Formula & Symmetry & System & Theory & Remark & Result \\
\hline
Zr₃TiN₄ & Cmmm & neutral V_N center (next to 1 Ti and 5 Zr), 32-atom cell & PBEsol & - & DOS within ~0.4 eV of EF 0.366 states/eV per atom \\
Ba₂VO₄ & P2₁/c & P_O center (site 3 of 4), 1 in 16 & HSE06 & doubtful: it includes the strain energy of another functional's geometry & ΔE_sub 4.1 eV \\
SrIn2I4 & C2/m & (100) surface, 6.1 Å film & PBEsol & - & ionization potential 5.6 eV \\
PdSe & P4₂/mmc & (101) slab, 6.3 Å film & PBEsol & - & ionization potential 5.2 eV \\
Sc₂Hf₂Zr & R3̄m & - & r2SCAN & - & enthalpy of formation 0.1 eV/atom \\
In₂GaPSb₂ & I4̄m2 & neutral V_Ga center, 30-atom cell, from the pure elements & PBEsol & - & ΔEf 2.1 eV \\
Co & - & (0001)-oriented film, about 10 Å thick & MS1 & - & work function φ 4.7 eV \\
Ti₃Zn₂Ga & Cmmm & (100) slab, 7.9 Å film & HSE06 & - & DOS within ~0.2 eV of EF 0.741 states/eV per atom \\
Pd4Cu3Ga2 & - & (10-10) film, about 7 Å thick (on the ordered crystal's own axes), with Zn for the outermost Cu & HSE06 & - & calculated electronic band gap 0.0 eV \\
PtAgBi₆ & R3̄ & - & HSE06 & - & calculated electronic band gap 0.0 eV \\
MoIn₂SbO₈ & Cmmm & - & optPBE-vdW & not the ground state & calculated highest occupied to lowest unoccupied eigenvalue gap 0.071 eV \\
Ag₄TeO₄S & P2₁3 & Se_S center, 1 in 4 & HLE16 & - & calculated widest gap in the density of states around EF 1.555 eV; calculated highest occupied to lowest unoccupied eigenvalue gap 1.555 eV \\